Computed values

CoSi2(111) without adsorbates, its outer trilayer consisting of one Co plane between two Si planes, C atom (bonded to 3 H and C; one of 6 alike) of intact adsorbed SiH2(NHtBu)2, θ = 0.91 nm⁻²
functional: PBEsol ΔSCF on r2SCAN+rVV10 geometries
remark: its lab check passed, but had no case like this; at best metastable, as a reacted form is lower
core-level C 1s binding energy (from the Fermi level, calibrated to one measured line): 284.44 eV

bare Ru(0001) surface, C atom (in CH3; bonded to 3 H, and to 3 Ru of the surface) of reacted Pt(MeCp)Me3 (split into C2H6Pt (on Ru), C6H7 (on Ru) and CH3 (on Ru)), θ = 0.99 nm⁻²
functional: PBEsol ΔSCF on r2SCAN+rVV10 geometries
remark: its lab check passed, but had no case like this; other products may be lower
core-level C 1s binding energy (from the Fermi level, calibrated to one measured line): 284.33 eV